## La2PdN (lanthanum palladium nitride) (space group Cmcm)
r²SCAN results
permittivity at 633 nm (ε1): -0.37
permittivity at 633 nm (ε2): 13